DFT results

r2SCAN on HSE06 geometries gives Zr-site Nb (NbZr) in monoclinic ZrO2 (charge 0, spin 1/2, about C1 symmetry, nucleus: Nb with 7 O at 2.00 to 2.27 Å, part of the defect and with the most spin) (remark: not checked against measurements) a quadrupole coupling eQVzz/h of ⁹³Nb of 118 MHz.
DD-PBE0 on HSE06 geometries predicts that Mg-site Nb (NbMg) in cubic MgO [Fm-3m, cubic] (charge +2, spin 1/2, about D4h symmetry, nucleus: Nb with 6 O at 2.00 to 2.09 Å, part of the defect and with the most spin) (remark: not checked against measurements) has a quadrupole coupling eQVzz/h of ⁹³Nb of -33.8 MHz.